{"compound": "crystalline germanium (Fd-3m) with 6.8×10²⁰ cm⁻³ of manganese impurities occupying 1.56% of the lattice sites", "system": "periodic charge-neutral doping, pristine r2SCAN lattice constants, SOC not included, using the L-valley conduction band edge", "method": "TASK on r2SCAN geometries", "remark": "not checked against measurements; its carriers are neither clearly free nor bound; the valence band edge is ill-defined", "mean position of the second-lowest minority-spin-channel Mn-d state in the conduction band with respect to the valence-band top [eV]": 3.05, "E_bottom of the second-lowest minority-spin Mn d level in the CB measured from the VBM [eV]": 2.94, "upper limit of the second-lowest minority-spin manganese d level inside the conduction band, above the VBM [eV]": 3.19, "filling of the second-lowest minority-spin Mn d level in the conduction band [%]": 0.0, "Mn projection of the second-lowest Mn d level in the minority-spin conduction band [%]": 39}